First-principles data

At the r2SCAN+rVV10 on r2SCAN geometries level, an extra Nb atom in amorphous Si3N4 (mean over cells' lowest sites) (remark: not checked against measurements; a learned potential made the glass; the guest binds to a flaw of the glass in some cells) shows a (3+/2+) level relative to the valence band maximum of 0.29 eV, a (2+/+) level relative to the valence band maximum of 1.18 eV and a (+/0) level relative to the valence band maximum of 1.76 eV. At the RPBE//r2SCAN+rVV10 level, the ligand transfer F* + Al(CH3)3 → CH3* + AlF(CH3)2, which hands CH3 to a top Hf atom (originally bonded to 5 F and 3 O; already with 1 CH3 in place of as many F) on fluorinated (-111)-oriented slab of monoclinic HfO2 with 18.3 × 10¹⁴ fluorine atoms per cm² (lateral cell area of 1.31 nm²) (remark: not checked against measurements; a surface atom is also pulled from its site; the starting surface has a lower form; the surface is metastable, as it has a lower form) shows a reaction energy from the separated reactants to the adsorbed products, before desorption of -1.30 eV. According to r2SCAN, an O atom (bonded to 2 Ga and 1 Zn; 3.41 Å from the defect) at an O vacancy (charge +2; the missing O was bonded to 1 In, 1 Ga and 2 Zn; nearest metals Ga at 2.3 Å, Zn at 2.3 Å, Zn at 2.5 Å, In at 2.6 Å and Zn at 3.1 Å) in amorphous phase of In-Ga-Zn-O with 3:2:1 cation stoichiometry (remark: not checked against measurements; a learned potential made the glass; without the cell's charged background, about 0.2 eV higher per unit of positive charge; with the core hole its sign may differ) has a ΔE_B(O 1s, initial state) with respect to the pristine-film O average of -0.09 eV and an O 1s BE shift (initial state only, same atom, defective minus pristine) of -0.14 eV. According to HSE06 on r2SCAN geometries, a Zn atom (neighbours O at 1.87, 1.95, 1.97 and 2.04 Å; nearest metal Ga at 2.95 Å; 4.42 Å from the defect) at an O vacancy holding one H (charge 0; as H on metal; the missing O was bonded to 3 Ga; nearest metals Ga at 1.7 Å, Ga at 2.0 Å, Ga at 2.0 Å, Zn at 3.5 Å and Ga at 3.5 Å) in amorphous Ga-Zn oxide (Ga:Zn = 2:1) (remark: not checked against measurements; a learned potential made the glass; the isotropic part lacks core polarization; this form is never the stable one in HSE06) has a ⁶⁷Zn Fermi contact coupling constant of 16.3 MHz, a smallest-magnitude ⁶⁷Zn A-tensor principal component of 15.3 MHz, an intermediate-magnitude principal value of the ⁶⁷Zn hyperfine tensor of 15.7 MHz and a largest-magnitude ⁶⁷Zn A-tensor principal component of 17.7 MHz.